Crystal, System, Theory, Result
aqueous [Ce(H2O)8]³⁺, "square antiprismatic, doublet", ωB97M-V/SMD//B3LYP-D4 with no outer waters, intrinsic atomic orbital charge on Ce 1.59 e; mean intrinsic atomic orbital charge per water ligand 0.18 e; intrinsic atomic orbital charge on the most positive H 0.432 e; spin population on Ce 1.00
[Ce(OH)(H2O)7]²⁺ dissolved in water, "dodecahedral, doublet", ωB97M-V/SMD//B3LYP-D4 with no outer waters, intrinsic atomic orbital charge on Ce 1.40 e; mean intrinsic atomic orbital charge per water ligand 0.15 e; intrinsic atomic orbital charge on the hydroxide ligand -0.45 e; intrinsic atomic orbital charge on the most positive H 0.428 e; spin population on Ce 1.01
[CeCl2(H2O)7]⁺ cation in water, "capped square antiprismatic, doublet", ωB97M-V/SMD//B3LYP-D4 with no outer waters, intrinsic atomic orbital charge on Ce 1.32 e; mean intrinsic atomic orbital charge per Cl ligand -0.67 e; mean intrinsic atomic orbital charge per water ligand 0.15 e; intrinsic atomic orbital charge on the most positive H 0.428 e; spin population on Ce 1.01